Simulation summary

C2H8ClNS in P21/c; r2SCAN+rVV10; mean Bader basin volume (C) 8.5 Å³; mean Bader basin volume (H) 5.1 Å³; mean Bader basin volume (N) 12.5 Å³; mean Bader basin volume (S) 26.5 Å³; mean Bader basin volume (Cl) 33.5 Å³